Computed values

r²SCAN molecular dynamics run on initially bare amorphous HfO2, then modified (O replaced by 2 Cl: 2.5 per nm²), recoil ejection of HfCl from the surface, kick along the outward normal to the group HfCl as a whole with ligands that it shared with its neighbours, which has 3 Hf-O, 3 Hf-Cl and 1 Cl-Hf bonds to the surface and whose Hf lies 3.63 Å below the highest atom, 1.19 nm² cell at 0 K, one trajectory after a recoil of 19.79 eV, the departing fragment being the kicked atoms with any ligands that hung on them, less any that have broken away (remark: may be off, as the trajectory didn't conserve energy well; a learned potential made the glass) finished: force pulling the departing fragment back at t = 130.42 fs = 1.23 eV/Å, force pulling the departing fragment back at t = 163.42 fs = 3.68 eV/Å, force pulling the departing fragment back at t = 211.41 fs = -2.46 eV/Å, force pulling the departing fragment back at t = 256.41 fs = 2.49 eV/Å, force pulling the departing fragment back at t = 315.03 fs = -3.32 eV/Å, force pulling the departing fragment back at t = 361.02 fs = 0.56 eV/Å
r²SCAN molecular dynamics run on a-InGaZnO₄ dosed with 7.7 HCl per nm², starting from the bare surface, recoil ejection of GaCl from the surface, kick along the outward normal to the group GaCl as a whole with ligands that it shared with its neighbours, which has 3 Ga-O, 1 Ga-Cl and 1 Cl-Zn bonds to the surface and whose Ga lies 4.11 Å below the highest atom, 1.16 nm² cell at 0 K, one trajectory after a recoil of 12.54 eV, the departing fragment being the kicked atoms with any ligands that hung on them, less any that have broken away (remark: may be off, as the trajectory didn't conserve energy well; a learned potential made the glass) finished: force pulling the departing fragment back at t = 380.26 fs = -1.29 eV/Å, force pulling the departing fragment back at t = 441.58 fs = -0.91 eV/Å
r²SCAN molecular dynamics run on initially bare MgO(100), with O replaced by 2 F at 8.5 per nm², recoil ejection of MgF from the surface, kick along the outward normal to the group MgF as a whole with ligands that it shared with its neighbours, which has 3 Mg-F, 1 Mg-O and 1 F-Mg bonds to the surface and whose Mg is outermost, 1.41 nm² cell at 0 K, one trajectory after a recoil of 9.7 eV, the departing fragment being the kicked atoms with any ligands that hung on them, less any that have broken away finished: force pulling the departing fragment back at t = 99.52 fs = 2.58 eV/Å
r²SCAN molecular dynamics run on initially clean Mo(110) with 7.2 H atoms added per nm², recoil ejection of MoH from the surface, kick along the outward normal to the group MoH as a whole with ligands that it shared with its neighbours, which has 10 Mo-Mo, 1 Mo-H and 2 H-Mo bonds to the surface and whose Mo lies 1.11 Å below the highest atom, 0.84 nm² cell at 0 K, one trajectory after a recoil of 8.089 eV, the departing fragment being the kicked atoms with any ligands that hung on them, less any that have broken away finished: force pulling the departing fragment back at t = 145.93 fs = 0.31 eV/Å, force pulling the departing fragment back at t = 196.18 fs = 0.17 eV/Å
r²SCAN molecular dynamics run on H-passivated Si(111) (initially one H per top-layer Si) with HF added at a coverage of 3.5 nm⁻², recoil ejection of F from the surface, kick along the outward normal to the F atom, which has 1 F-Si bond to the surface and lies 0.28 Å below the highest atom, 1.15 nm² cell at 0 K, one trajectory after a recoil of 4.66 eV, the departing fragment being the kicked atoms with any ligands that hung on them, less any that have broken away (remark: may be off, as the trajectory didn't conserve energy well) finished: force pulling the departing fragment back at t = 8.06 fs = 3.08 eV/Å, force pulling the departing fragment back at t = 17.01 fs = 3.97 eV/Å, force pulling the departing fragment back at t = 36.51 fs = -0.07 eV/Å, force pulling the departing fragment back at t = 56.01 fs = 3.32 eV/Å, force pulling the departing fragment back at t = 146.01 fs = 2.38 eV/Å, force pulling the departing fragment back at t = 285.51 fs = 0.75 eV/Å
r²SCAN molecular dynamics run on initially bare W(110), then modified (added H: 14.2 per nm²), recoil ejection of WH from the surface, kick along the outward normal to the group WH as a whole with ligands that it shared with its neighbours, which has 10 W-W, 2 W-H and 2 H-W bonds to the surface and whose W lies 1.10 Å below the highest atom, 0.85 nm² cell at 0 K, one trajectory after a recoil of 11.74 eV, the departing fragment being the kicked atoms with any ligands that hung on them, less any that have broken away finished: force pulling the departing fragment back at t = 164.26 fs = 0.56 eV/Å, force pulling the departing fragment back at t = 211.7 fs = 0.70 eV/Å, force pulling the departing fragment back at t = 263.62 fs = 0.22 eV/Å